Computed values

Q: What does PBEsol on r2SCAN geometries give for substitutional B on the Mo site in amorphous Mo2C (mean over sites) (remark: not checked against measurements; a learned potential made the glass; some hops differ from the host atom's; only 2 sites gave a value; sites were chosen for an easy hop of the host's atom)?
A: The binding energy to a neighbouring Mo vacancy (positive if they attract) is 0.11 eV and the activation energy of the vacancy hop relative to Mo's own (barrier difference less binding) is 0.25 eV.

Q: What does RPBE on r2SCAN geometries give for substitutional Sb on the Mo site in amorphous Mo2C (mean over sites) (remark: not checked against measurements; a learned potential made the glass; some hops differ from the host atom's; sites were chosen for an easy hop of the host's atom)?
A: The binding energy to a neighbouring Mo vacancy (positive if they attract) is 0.59 eV.